## Fe4Co2PtNi9 in #47, Ga_Ni (site 2 of 5), 11.1% Ga-doped
DFT-r2SCAN results
density of electronic states g(E) within roughly 0.4 eV on either side of the Fermi level: 0.584 states/eV per atom
degree of spin polarisation around EF: -51.99 %
net magnetic moment of the simulation cell (spin only): 21.6 μ_B
max. atomic spin moment ms: 3.238 μ_B

## BaNi2Ge in #166, Fe_Ni, 1 out of 16
r2SCAN+rVV10 results
density of electronic states g(E) within roughly 0.4 eV on either side of the Fermi level: 0.646 states/eV per atom
degree of spin polarisation around EF: -0.29 %
net magnetic moment of the simulation cell (spin only): 2.757 μ_B
max. atomic spin moment ms: 2.777 μ_B